compound, symmetry, case, functional, remark, result
Si3H8 adsorbed on the Si-terminated NbSi2(10-12) surface pre-covered by 6.5 Br nm⁻², -, surface cell area 1.53 nm², r²SCAN+rVV10//rev-vdW-DF2, the same calculation in rev-vdW-DF2 missed its lab check on clean surfaces; the surface itself rearranges; an adsorbed state may be short-lived; it may split as it lands; it binds differently on the clean surface, change in adsorption energy from the clean surface (positive if weaker) 1.16 eV
InP, P63mc, "mode I cleavage on (10-10), wurtzite, cleaved across the 2.41 Å interlayer spacing, mixed In/P termination on both faces", r²SCAN, -, rigid separation energy (at a rigid opening of 0.15 Å) 0.063 J/m²; rigid separation energy (at a rigid opening of 0.3 Å) 0.212 J/m²; rigid separation energy (at a rigid opening of 0.45 Å) 0.404 J/m²; rigid separation energy (at a rigid opening of 0.6 Å) 0.610 J/m²; rigid separation energy (at a rigid opening of 0.8 Å) 0.878 J/m²; rigid separation energy (at a rigid opening of 1.05 Å) 1.175 J/m²
H_i near the a-ZrO2/a-Al2O3 interface, -, "host a-ZrO2, depth from interface 2: 1.9 Å, bonded neighbors: 1 O at q = +1, 2 Zr at q = -1", HSE06, "one site in one model; a metastable level; the H stays a proton, with its electrons on the stack's own atoms; this method missed its lab check", transition level above valence band of amorphous ZrO2 (0/-1) 3.55 eV; transition level below conduction band of amorphous ZrO2 (0/-1) 1.51 eV; transition level above valence band of amorphous Al2O3 (0/-1) 3.16 eV; transition level below conduction band of amorphous Al2O3 (0/-1) 2.27 eV
Mo, Im-3m, "randomly distributed substitutional V on Mo sites, c = 6.0/100 per lattice site", PBEsol, -, "root-mean-square displacement of the atoms from their lattice sites 0.02 Å; largest principal strain against the perfect crystal at equal volume (in any cell, uncertain by up to 2 points) 0.1 %"
"AlCl3* → AlCl2* + Cl* on F-precovered, Al-terminated Al3Ta(110) (15.1 F/nm²)", -, surface cell area 1.4 nm², RPBE//rev-vdW-DF2, the surface itself rearranges; counts from the reactant's rearranged layer; the search may have missed a lower arrangement of the layer; may include a further rebuilding of the surface; it binds differently on the clean surface, "energy of the transition state less that on the clean surface, both relative to the gas 0.61 eV"
Al3Ru2, I4/mmm, "Y at the Al position (Y_Al), most favorable crystallographically distinct site, rich conditions limited only by the pure elements or spontaneous vacancies, no other intermetallics or compounds included", PBEsol on r²SCAN geometries, not checked against measurements, "solution energy (Ru-rich, Y from bulk Y) 0.25 eV; solution energy (Al-rich, Y from bulk Y) 1.36 eV"
diamond cubic Si, Fd-3m, "complex formed by Bi on a lattice site and Te on a lattice site (Bi_Si–Te_Si), most stable configuration of each charge state", DD-r²SCAN, the pair may not be bound, "lowest principal value of the elastic dipole (positive if it expands the crystal) (charge +3, Fermi level at the valence band top) 16.7 eV; middle principal value of the elastic dipole (positive if it expands the crystal) (charge +3, Fermi level at the valence band top) 18.8 eV; highest principal value of the elastic dipole (positive if it expands the crystal) (charge +3, Fermi level at the valence band top) 18.8 eV"
adsorbate-free β-Ga2O3(010), -, "etch step HCl(g) → Cl (on 2 Ga) + H (on 1 O) (HCl splitting its H-Cl bond, starting over Ga and O), 1.37 nm² surface cell", r²SCAN+rVV10, "the surface is metastable, as it has a lower form", zero-point correction to the reaction energy (from the separated reactants to the product) 0.16 eV